When one substitutional molybdenum atom on the titanium sublattice 2.8 Å beneath the Si/Ti-terminated (131) facet of TiSi₂ in the C54 structure (axes chosen so that a < b < c) is calculated with rev-vdW-DF2, the height h of Mo above the top atoms of the bare surface is -2.87 Å, the Δr(Mo) relative to the lattice site is 0.04 Å, the d_min(Mo–Si) is 2.55 Å, the q_Bader(Mo) is 0.15 e and the maximal displacement magnitude among host atoms is 0.06 Å.